{"formula": "oxygen vacancy near the a-Al2O3/a-InGaZn4O7 interface", "case": "z = 6.4 Å into a-InGaZn4O7 (z = 0 at interface 1), bonding neighbors: 1 Ga, 1 In, 2 Zn", "xc": "TASK", "remark": "one site in one model; a metastable level in HSE06; the same calculation in HSE06 missed its lab check", "+1/0 CTL referenced to the VBM of amorphous InGaZn4O7 [eV]": 1.10}
{"formula": "interstitial O near the interface of amorphous HfO2 on amorphous InGaZn4O7", "case": "2.8 Å into the amorphous InGaZn4O7 from interface 1, bonded to 1 In + 1 O + 1 Zn at charge +1, bonded to 1 Ga + 3 Zn at charge -2", "xc": "TASK", "remark": "one site in one model; the glass itself may hold the carrier; the same calculation in HSE06 missed its lab check", "+1/0 CTL referenced to the VBM of amorphous InGaZn4O7 [eV]": 0.01}